r2SCAN meta-GGA predicts that an O vacancy near the interface of amorphous Al2O3 on β-Ga2O3(-201) (0.7 Å into the amorphous Al2O3 from interface 2) (remark: one site in one model; a metastable level in HSE06; the same calculation in HSE06 missed its lab check) has a defect transition energy (+1/0) measured upward from the top of the β-Ga2O3 valence band of 2.83 eV.
r2SCAN meta-GGA gives an O vacancy plus N close to the interface between amorphous SiO2 and β-phase Ga2O3(-201) (depth 1.0 Å in β-Ga2O3 (from interface 1)) (remark: one site in one model; a metastable level in HSE06; the defect moves or rebonds away from this site; includes a wider rearrangement of the stack; the same calculation in HSE06 missed its lab check) a defect transition energy (+3/+2) measured upward from the top of the β-Ga2O3 valence band of 1.58 eV.